| Compound | Symmetry | Case | Theory | Mean nearest-neighbor separation [angstrom] | z_max − z_min of the slab's atomic positions [angstrom] | Shortest interatomic distance [angstrom] |
|---|---|---|---|---|---|---|
| InAlNSb(11-20) | R3m, #160 | 5.9 Å film | GGA-PBE | 2.121 | 4.995 | 1.802 |